According to r2SCAN+rVV10, the band of the bend of HfH bonded to two Cl and two O (mixed with the motion of the slab's own bonds; Si-O stretch of OH bonded to Hf and Si; one mode per cell) at the reacting site after the step O-HfCl3* + H2 → O-HfHCl2* + HCl (earlier: HfCl4 binds at O-H and loses Cl as HCl) on α-cristobalite SiO2(101) with 4.9 single silanols per nm² (1.6 nm² cell) (remark: such values missed their lab check in r2SCAN+rVV10; the product may have lower forms; less sure, as it couples to atoms that were held) has a ν̃_harm of 756 cm⁻¹ and a harmonic vibrational frequency upon H-to-D isotopic substitution of 556 cm⁻¹.